First-principles data

Q: What does DFT-PBEsol give for orthorhombic Ti₃Ag₃Au (Amm2)?
A: The mean atomic volume is 16.4 A^3/atom.

Task: estimate the r2SCAN+rVV10 result for tetragonal TiCo₄Al₃ (I4/mmm).
Answer: mean atomic volume 11.7 A^3/atom

Task: estimate the mBJ result for orthorhombic Sr₃NbN₃ (Cmcm).
Answer: calculated bandgap 1.45 eV

Task: estimate the DFT-PBEsol result for CrAu3 (P63/mmc) (spins up-up-down-down).
Answer: magnetic moment 0.00 μ_B/atom